First-principles data

Task: estimate the DFT (LDA) result for Sc2 Se1 Te2 [I-4m2].
Answer: volume 28 Å³/atom

Q: What does DFT (PBEsol) give for Ca1 O6 Pb1 Zr2 [P4mm]?
A: The ΔHf is -2.9 eV per atom.

Q: What does PBE+D3 give for C5 Sn6 [C2/m] (remark: without LO-TO splitting)?
A: The highest optical phonon frequency at Γ is 466 cm^-1.

Task: estimate the SevenNet-l3i5 (machine-learned potential) result for Ba1 O2 P1 Ta1 [P4/mmm].
Answer: elastic tensor component C44 46.18 GPa, Poisson's ratio νH in the Hill approximation 0.270, longitudinal acoustic velocity (polycrystalline average) 5.786 km s⁻¹, transverse sound velocity vt of the polycrystalline aggregate 3.250 km s⁻¹ and Debye temperature derived from elastic moduli 417.4 K

Task: estimate the MACE-MPA-0 (machine-learned potential) result for C5 Hf1 Nb3 W1 [R3m].
Answer: ΔHf -0.5 eV per atom

Q: What does RPBE give for Ga1 In1 O3 [R3m] (lattice fixed to that of InAlO3)?
A: The calculated energy band gap is 0.0 eV.
Measurements on unstrained Ga1 In1 O3 (β-Ga2O3 type, C2/m) find a band gap of 3.3 eV (approximate).

Q: What does DFT (PBEsol) give for Al2 As6 Ga3 In1 [P31m] ((0001) plane strained biaxially by +0.8%)?
A: The average electron effective mass is 0.04 m_e.

Task: estimate the DFT (PBEsol) result for a two-dimensional (2D) nanosheet of platinum ditelluride (PtTe2) (biaxial strain ε∥ = +1%).
Answer: average nearest-neighbor distance 2.682 Å, vertical height h between the lowest and highest atoms 2.714 Å, smallest first-neighbour distance of platinum 2.682 Å and d_max from Pt to its first coordination shell 2.682 Å

Q: What does DFT (PBEsol) give for Pt3Cd3Ge2 [Pmm2]?
A: The ΔHf is -0.1 eV per atom.

Q: What does DFT (PBEsol) give for TiSi2O6 [C2] (-1% uniaxial strain along [010])?
A: The volume is 15 Å³/atom.

Q: What does SevenNet-l3i5 (machine-learned potential) give for BaAg2ZrTe4 [Cmm2]?
A: The volume is 36 Å³/atom.

Q: What does PW91 give for C2 Mo1 Ta1 [P4/mmm]?
A: The density of electronic states g(E) within roughly 0.2 eV on either side of the Fermi level is 0.477 states/eV per atom and the avg. Fermi velocity vF is 6.654 10⁵ m/s.